Computed values

According to hybrid DFT (HSE06), TiFeLaBaO6 (I-4, No. 82) (remark: not the ground state) has a calculated E_gap of 2.9 eV. According to LAK, the silver bismuth fluoride AgBiF4 (Pmn21, No. 31) has a V/N of 15 Å³/atom. At the optPBE-vdW level, BaMoSe3 (P63/mmc) shows a V/N of 26 Å³/atom. At the SevenNet-0 (machine-learned potential) level, LuNi4Ga2Al (R-3m) (remark: without LO-TO splitting) shows a top zone-centre optical mode of 351 1/cm.